First-principles data

PdCoOS (space group R3m), +1% biaxial strain in the (11-20) plane
functional: PET-MAD-S 1.6 (machine-learned potential)
energy relative to the unstrained cell: 2.833 meV/atom
mean in-plane stress, positive in tension: 3.523 GPa

In<sub>2</sub>PAs (space group P-4m2, No. 115)
functional: PBE0
calculated band gap: 1.60 eV